Simulation summary

We ran DFT-PBEsol on Co (cobalt) (P6₃/mmc, #194) (under negative hydrostatic pressure) (remark: past the first instability in PBEsol) and found that its lowest phonon frequency (over a small supercell's wavevectors without the translations, negative if imaginary, at 8% mean linear strain) is -3.09 THz and its lowest phonon frequency (over a small supercell's wavevectors without the translations, negative if imaginary, at 12% mean linear strain) is -4.74 THz.
When NbAl₃ (niobium trialuminide) (I4/mmm, #139) (D0₂₂, uniaxial tension along [100], other stresses relaxed) is calculated with DFT-r2SCAN, the lowest phonon frequency (over a small supercell's wavevectors without the translations, negative if imaginary, at 10% tensile strain) is 3.04 THz and the lowest phonon frequency (over a small supercell's wavevectors without the translations, negative if imaginary, at 12.5% tensile strain) is 2.41 THz.